| compound | symmetry | system | method | remark | result |
|---|---|---|---|---|---|
| HfVInC | P-3m1 | on the lattice of TiVInC | r²SCAN | - | resistivity from phonons at 300 K (in the basal plane) 43.06 μΩ cm; resistivity from phonons at 300 K (along c) 125.1 μΩ cm; electron-phonon coupling constant λ 0.586; electrons' mean free path at 300 K 4.800 nm |
| chalcopyrite MgSiAs2 | - | (100)-plane biaxial strain: +0.8% | PET-OMAD-S+D3(BJ) (machine-learned potential) | - | volume 23 Å³/atom |
| L21 NbCo2Al | - | (001)-plane biaxial strain: +0.8% | MACE-MPA-0 (machine-learned potential) | - | energy relative to the unstrained cell 0.782 meV/atom; mean in-plane stress, positive in tension 1.243 GPa |
| MgCu2SiSeTe3 | #8 | - | GGA-PBEsol | - | hole mass (harmonic mean over directions) 0.245 m_e |
| Ba2Bi2O2S3 | C2/m | -0.75% biaxial strain in the (100) plane | GGA-PBEsol | without LO-TO splitting | highest zone-center phonon frequency 544 cm-1 |
| BaAuGaGe2 | #119 | - | r²SCAN+SOC | - | formation energy -0.5 eV/atom |
| Zn3STe2 | #186 | - | r²SCAN | - | volume 26 Å³/atom |
| FePtF6 | R-3 | - | GGA-PBEsol | without LO-TO splitting | highest zone-center phonon frequency 521 cm-1 |
| Gd2Rh6BC | #225 | - | PBEsol+SOC | - | density of states within about 0.2 eV of the Fermi level 0.554 states/eV per atom; largest spin moment on one atom 6.758 μB; largest orbital moment on one atom, in size 0.026 μB |
| Au2HPS4 | #1 | - | r²SCAN | - | volume 24 Å³/atom |
| YHBr2 | P63/mmc | - | LDA | - | formation energy -1.9 eV/atom |
| BaSr3Li4Sb4 | #12 | - | HSE | - | calculated smallest direct gap 1.543 eV; hole mass (harmonic mean over directions) 0.226 m_e |
| CrRh2Sn | #139 | [110] axis strained uniaxially by +1% | r²SCAN | - | density of states within about 0.4 eV of the Fermi level 0.528 states/eV per atom; highest zone-centre vibration of the computed cell 242.9 cm⁻¹; largest spin moment on one atom 3.246 μB; energy relative to the unstrained cell 1.133 meV/atom; uniaxial stress, positive in tension 2.126 GPa |
| Na4Ag2Br5Cl | #65 | - | r²SCAN | - | volume 25 Å³/atom |
| NbMo2 | #63 | - | GGA-PBEsol | - | volume 16 Å³/atom |
| Ac2O3 | #164 | - | HSE | - | calculated band gap 5.0 eV |